First-principles data

With LDA, we obtain for C1 N2 V1 Zr2 (space group Cm) (remark: doubtful: it includes the strain energy of another functional's geometry) an energy of formation of -1.1 eV/atom.

With HSE06, we obtain for ordered AlSb0.6As0.4 (space group Cm) (+2.25% biaxial strain in the (001) plane, other dimensions held) a theoretical band gap of 1.7 eV.

With MACE-MPA-0 (machine-learned potential), we obtain for VFe3 (space group I4/mmm) a lowest optical phonon at the zone centre (negative if imaginary) of 114.1 cm⁻¹.

With r²SCAN, we obtain for Nb6Mo (space group C2/m) a lattice constant a of 10.38 Å, a lattice constant b of 3.266 Å, a lattice constant c of 7.356 Å, a density of 8.793 g/cm³, a mean distance to the nearest neighbour of 2.794 Å and a β of the conventional cell of 98.37 °.

With r²SCAN, we obtain for As1 Bi2 Sb1 Ti4 (space group P2/m) a lowest optical phonon at the zone centre (negative if imaginary) of 15.70 cm⁻¹.

With HSE06, we obtain for the lead silicide Pb3Si (space group Pmma) (remark: without LO-TO splitting) a top optical phonon of 280 cm-1.

With PBEsol, we obtain for ordered Ga0.75Al0.25N (space group P-43m) a volume of 11 Å³/atom.

With PBEsol, we obtain for As1 P1 Si1 Zn1 (space group I2_12_12_1) a lowest optical phonon at the zone centre (negative if imaginary) of 83.89 cm⁻¹.

With optB88-vdW, we obtain for the cesium scandium cadmium fluoride CsScCdF6 (space group P312) an energy of formation of -3.5 eV/atom.

Calculations on S2 Se4 Zr3 (space group P3m1) with rVV10 yield an elastic constant C13 of 11.69 GPa, an elastic constant C33 of 43.50 GPa, an elastic constant C44 of 10.55 GPa and a Poisson's ratio (Hill average) of 0.242.

With r²SCAN, we obtain for Ca1 Cl6 Cs1 Sb1 (space group P312) an energy of formation of -1.9 eV/atom.

Calculations on Bi1 I1 Li2 O6 (space group Fm-3m) with r2SCAN+D4 (remark: doubtful: it includes the strain energy of another functional's geometry) yield an energy of formation of -1.1 eV/atom.